DFT results

formula	space group	case	theory	remark	result
RuCl₄* → RuCl₃* + Cl* on Al-terminated RuAl(100) with 5.6 Cl nm⁻² preadsorbed	-	1.07 nm² of surface per periodic cell	harmonic transition-state theory on RPBE//rev-vdW-DF2	the barrier may be too high, as the path starts above the reactants' lowest state; the layer rearranges into a higher form than its reference, and a lower one may exist; the search may have missed a lower arrangement of the layer; may be too fast, as any rise to the separated fragments isn't counted	log10 of the forward rate coefficient in s⁻¹ at 200 °C 7.3; log10 of the forward rate coefficient in s⁻¹ at 300 °C 8.4; log10 of the forward rate coefficient in s⁻¹ at 400 °C 9.2; log10 of the reactive sticking probability at 300 °C, assuming no blocking by the layer 0.0
P adatom on Al(110)	-	-	PBEsol	not checked against measurements	adsorption energy referenced to the isolated gas-phase atom (negative if bound) -5.010 eV
a-GaZnO (Ga:Zn = 5:1)	-	Ga atom (bonded to 4 O; 3.01 Å from the defect) at an O vacancy holding two H (charge 0; as two H on metals; the missing O was bonded to 3 Ga; nearest metals Ga at 1.7 Å, Ga at 1.9 Å, Ga at 2.1 Å, Zn at 2.9 Å and Ga at 3.0 Å)	r2SCAN	not checked against measurements; a learned potential made the glass; with the core hole its sign may differ	ΔE_B(Ga 1s, initial state) with respect to the pristine-film Ga average 0.16 eV; Ga 1s binding energy shift in the initial-state approximation, relative to the same atom without the defect 0.00 eV
bare AlN(101̄0) surface	-	ordered monolayer of the amine C18H39N (R-NH2 → RNH2*, R = octadecyl), packing density 2.59 molecules/nm², 2 per supercell	BEEF-vdW on rev-vdW-DF2 geometries	this kind of calculation missed its lab check; such changes were mostly too negative; protons moved, so the layer isn't quite the equation's product	ΔΦ (vacuum level shift, no band bending) -0.83 eV
ditantalum nitride	P3̄1m	vacancy-mediated osmium diffusion, Ta-site species + V_Ta pair, chemical-potential range cut off by elemental precipitation or spontaneous vacancies, stability against other compounds not imposed	RPBE on r²SCAN geometries	the same calculation in r2SCAN missed its lab check; diffusion in real samples may be far faster	Ta-rich activation energy for diffusion via equilibrium vacancies 4.88 eV; N-rich activation energy for diffusion via equilibrium vacancies 3.71 eV
tantalum nitride	P6̄m2	Be_N defect	r2SCAN	-	QTAIM atomic charge q(Be) 1.14 e; magnetic moment on the Be atom 0 μ_B; relaxation volume 5.8 Å3; d_min(Be-Ta) 2.26 angstrom; d_min(Be-N) 2.91 angstrom
α-cristobalite SiO₂(101) slab terminated by 2.4 Me3SiO and 2.4 OH groups per nm² of surface	-	surface Si atom (bonded to O and 2 C, and to C of the adsorbate; 1.3 Å below the adsorbate-free surface's top heavy atom) beside reacted C2H2 (turned into C3H5 (with CH3 from the slab, on Si)), adsorbate coverage of 0.61 per nm²	r²SCAN ΔSCF on r²SCAN+rVV10 geometries	its lab check passed, but had no case like this; one of several forms of this termination; other products may be lower	Si 2p3/2 core-level binding energy (CLBE, from the surface's pre-adsorption vacuum level, aligned to one measured peak) 105.60 eV; silicon 2p3/2 core-electron binding energy shift (ΔCEBE) from the same level in the substrate -2.24 eV; Si 2p3/2 CLS in the initial-state approximation, relative to the substrate peak -1.85 eV; Si 2p3/2 final-state shift vs. the substrate line -0.39 eV
gas-phase abstraction SiH(N(CH3)2)3 + F → Si(N(CH3)2)3 + HF	-	-	r²SCAN-D4//ωB97X-D3(BJ)	-	enthalpy of reaction at 298 K -182.5 kJ mol⁻¹
Ni	Fm-3m	free-standing 0.4 nm thick (111) film, 2 atomic layers	PBEsol	-	largest atomic moment, m_max 0.69 μ_B; net magnetic moment per 2-atom cell (sum of atomic moments) 1.38 μ_B
4H-silicon carbide	P6₃mc	V_C–N_C, hexagonal and quasi-cubic C sites, net spin 0 μB at charge +1 and 1 μB at charge 0, metastable configuration at charge +1	HISS	such barriers missed their lab check, and real ones can be far lower	nonradiative electron capture barrier in the Marcus approximation, charge state +1 before capture 0.46 eV; classical hole trapping barrier from configuration-coordinate potential energy curves, defect charge 0 before capture 1.18 eV; non-radiative hole-capture barrier by Marcus theory, starting from charge state 0 0.73 eV
molybdenum monocarbide	P6̄m2	Cd_Mo defect, chemical potentials bounded by the elemental phases or spontaneous vacancy formation, competing compounds not considered	r2SCAN	not checked against measurements	defect formation energy of dissolved Cd, Mo-rich chemical potentials, bulk Cd reference 5.40 eV; defect formation energy of dissolved Cd, C-rich chemical potentials, bulk Cd reference 4.97 eV
α-germanium	-	Sb_Ge–Ga_Ge, at the measured lattice, charge 0, atom: Sb with 1 Ga at 2.61 Å and 3 Ge at 2.61 Å, part of the defect	HSE06 ΔSCF on r²SCAN geometries	such values missed their lab check, which had only other elements; one k-point can split like atoms by about 0.3 eV	Sb 3d core-level binding energy shift relative to substitutional Sb on the Ge site in charge state +1 -0.47 eV
low-density non-crystalline InGaZnO₄ (mass density 5.24 g/cm³)	-	O atom (neighbours Zn at 2.06 Å (which has 4 O), Ga at 2.09 Å (5 O), In at 2.15 Å (3 O), In at 2.19 Å (5 O); 4.33 Å from the defect) at an O vacancy holding one H (charge 0; as H on metal; the missing O was bonded to 2 In and 1 Ga; nearest metals Ga at 1.9 Å, In at 2.3 Å, In at 2.4 Å, In at 2.9 Å and Ga at 3.2 Å)	LAK on r²SCAN geometries	not checked against measurements; a learned potential made the glass; this form is never the stable one in HSE06	isotropic hyperfine interaction constant of the ¹⁷O nucleus -102 MHz; smallest-magnitude ¹⁷O A-tensor principal component -91.0 MHz; intermediate-magnitude ¹⁷O A-tensor principal component -91.0 MHz; ¹⁷O HFC tensor principal value of greatest magnitude -126 MHz
otherwise clean GaP(110)	-	reaction H* + H* → H2(g) (recombinative desorption) at two top atoms that face each other across a trough (Ga-H and P-H), 1.25 nm² cell	RPBE//r²SCAN+rVV10	not checked against measurements	energy of the separated products relative to the initial state -0.16 eV
aqueous conversion of [TiO(C9H7NO)(H2O)4]²⁺ (distorted octahedral, singlet, ligand bound by 1 phenolic O, protonated at ring N) to [Ti(C9H7NO)(OH)2(H2O)3]²⁺ (octahedral, singlet, ligand bound by 1 phenolic O, protonated at ring N)	-	balanced by liquid water; ligand, in any protonation state: 8-hydroxyquinolinate	LC-ωPBE-D3(BJ)/SMD//B3LYP-D4 with no outer waters	not checked against measurements	standard Gibbs free energy change at 25 °C -6.6 kJ mol⁻¹
iridium	Fm3̄m	vacancy-mediated antimony diffusion, on the Ir sublattice, in a pair with one Ir vacancy	PBEsol on r²SCAN geometries	not checked against measurements	activation energy for migration in three dimensions 2.83 eV; highest transition-state energy among the impurity hops, referenced to the ground-state impurity–vacancy complex 0.80 eV; solute–vacancy binding enthalpy at 0 K (positive when the pair is bound) 0.61 eV